PBEsol on r2SCAN geometries run on Si(100)-(2×1):F with one F per dimer Si atom, one impact of a neutral 25 eV Ar atom, incident along the normal, aimed at a point 0.1 Å from the middle of the widest gap between the top atoms, on a line that passes 1.89 Å from Si 1.2 Å below the top and 0.15 Å from Si 2.5 Å below the top, slab at 0 K, at the moment of the greatest force on the projectile (remark: not checked against measurements; one trajectory, not a mean) finished: P.E. w.r.t. the resting slab and a non-interacting projectile = 13.04 eV
r2SCAN+rVV10 on r2SCAN geometries run on bare Pt(111), one impact of a neutral 14.3 eV Xe atom, incident at 45° from the normal, on a line that passes 0.89 Å from Pt at the top and 1.11 Å from Pt at the top, slab at 0 K, at the moment of the greatest force on the projectile (remark: not checked against measurements; one trajectory, not a mean) finished: P.E. w.r.t. the resting slab and a non-interacting projectile = 6.45 eV